- monoclinic B3LaMo (space group P21/m): r²SCAN imaginary dielectric function ε2 (interband only) at 0.5 eV 77, imaginary dielectric function ε2 (interband only) at 0.75 eV 63, imaginary dielectric function ε2 (interband only) at 1 eV 43, imaginary dielectric function ε2 (interband only) at 1.25 eV 37, imaginary dielectric function ε2 (interband only) at 1.5 eV 26, imaginary dielectric function ε2 (interband only) at 2 eV 18
- tetragonal AgIn4Rh5 (space group P4/mmm): r²SCAN imaginary dielectric function ε2 (interband only) at 0.5 eV 47, imaginary dielectric function ε2 (interband only) at 0.75 eV 33, imaginary dielectric function ε2 (interband only) at 1 eV 31, imaginary dielectric function ε2 (interband only) at 1.25 eV 27, imaginary dielectric function ε2 (interband only) at 1.5 eV 22, imaginary dielectric function ε2 (interband only) at 2 eV 17